SrCaCuGa [R3m, No. 160] by r²SCAN → energy of formation -0.29 eV/atom
Sr2RuGaO6 [Fm-3m, No. 225] by SevenNet-0 (machine-learned potential) (remark: not the ground state) → shear modulus (Hill average) 68.94 GPa, Young's modulus (Hill average) 178.8 GPa, elastic constant C11 220.9 GPa, elastic constant C12 110.0 GPa, elastic constant C44 79.73 GPa, Poisson's ratio (Hill average) 0.297
Mg3Au2In [P4/mmm, No. 123] by rVV10 → density of states within about 0.2 eV of the Fermi level 0.339 states/eV per atom
Ti2InN [R3m] by r²SCAN → density of states within about 0.2 eV of the Fermi level 0.543 states/eV per atom, mean Fermi velocity 2.918 10⁵ m/s